DFT results

Q: What does CCSD(T)//ωB97X-D3(BJ) give for the NH2⁻ + SnCl3 fragmentation channel in DEA to gaseous SnCl3(NH2) (remark: not checked against measurements)?
A: The thermochemical threshold energy at 0 K is 2.38 eV.

Task: estimate the r²SCAN result for a Zn atom (neighbours O at 1.89, 1.92, 1.95 and 2.08 Å; nearest metal Ga at 3.15 Å; 2.8 Å from the defect) at interstitial H (charge 0; as H on metal; nearest metals Zn at 1.7 Å, Ga at 2.1 Å, Zn at 2.8 Å, Ga at 3.2 Å and In at 3.4 Å) in amorphous InGaZnO4 (cooled at 3 K/ps) (remark: a learned potential made the glass; the isotropic part lacks core polarization; this form is never the stable one in HSE06).
Answer: isotropic ⁶⁷Zn hyperfine coupling -4.0 MHz, principal ⁶⁷Zn hyperfine value (smallest in size) -3.6 MHz, principal ⁶⁷Zn hyperfine value (middle in size) -4.1 MHz and principal ⁶⁷Zn hyperfine value (largest in size) -4.2 MHz

Q: What does rev-vdW-DF2 give for the reaction of 1 mol of IrF6 gas with 3/4 mol of Si2H6 gas yielding 1 mol of solid Ir, 3/2 mol of SiF4 gas and 9/4 mol of H2 gas (remark: this method missed its lab check, putting depositions too far uphill)?
A: The electronic reaction energy is -13.80 eV, the reaction free energy with each gas at 1 bar (200 °C) is -14.84 eV, the reaction free energy with each gas at 1 bar (300 °C) is -15.04 eV and the reaction free energy with each gas at 1 bar (400 °C) is -15.24 eV.

Task: estimate the r²SCAN result for polar o-HfO2 with 3.12% of the cations replaced by Pb and 1.56% of the O sites left vacant as compensation (mechanically free, single Hf31PbO63 SQS, monodomain, long axis as 1, polarization as 3, sign of P taken from the fluorite reference) (remark: not checked against measurements).
Answer: piezoelectric constant e33 -1.21 C/m², piezoelectric constant e31 -1.85 C/m², piezoelectric constant e32 -1.56 C/m², piezoelectric constant e15 -0.30 C/m² and piezoelectric constant e24 0.60 C/m²